DFT results

| Crystal | Space group | Method | Result |
|---|---|---|---|
| monoclinic Pb2MnAlO2(BO3)2 | P2_1/c | r²SCAN + SOC | magnetocrystalline anisotropy coefficient 0.13 MJ/m³; MAE 0.14 meV per magnetic atom; μ₀H_a 1.2 T; magnetic hardness parameter κ 1.48; upper bound on (BH)_max 15 kJ/m³ |
| ScFeCoB2 | I-4m2 | r²SCAN + SOC | magnetocrystalline anisotropy coefficient 0.83 MJ/m³; MAE 0.13 meV per magnetic atom; μ₀H_a 3.5 T; magnetic hardness parameter κ 1.69; upper bound on (BH)_max 72 kJ/m³ |
| tetragonal Cr2FeNi9 | P4/mmm | r²SCAN + SOC | magnetocrystalline anisotropy coefficient -0.53 MJ/m³; MAE -0.055 meV per magnetic atom |
| orthorhombic CoNi14Rh | Amm2 | r²SCAN + SOC | magnetocrystalline anisotropy coefficient 0.38 MJ/m³; MAE 0.027 meV per magnetic atom; μ₀H_a 1.1 T |
| monoclinic Li3MnTaO6 | C2 | r²SCAN + SOC | magnetocrystalline anisotropy coefficient 0.017 MJ/m³; MAE 0.011 meV per magnetic atom |
| hexagonal Ti6MnTe2 | P-62m | r²SCAN + SOC | magnetocrystalline anisotropy coefficient -0.020 MJ/m³; MAE -0.020 meV per magnetic atom |
| ScCoRh2B | P4/mmm | r²SCAN + SOC | magnetocrystalline anisotropy coefficient 0.43 MJ/m³; MAE 0.17 meV per magnetic atom |
| Ni4Pd5 | Immm | r²SCAN + SOC | magnetocrystalline anisotropy coefficient 0.069 MJ/m³; MAE 0.013 meV per magnetic atom |